{"compound": "oxygen on a monolayer of Al on Ag(111)", "method": "r2SCAN (VASP)", "E_ads(O) at 1/4 ML [eV]": -4.33, "adsorption energy of oxygen on increasing the coverage from 1/4 to 1/2 ML [eV]": -5.14, "E_ads(O) from 1/2 to 1 ML [eV]": -5.98, "ν_⊥(O) at 1/4 ML [cm⁻¹]": 415}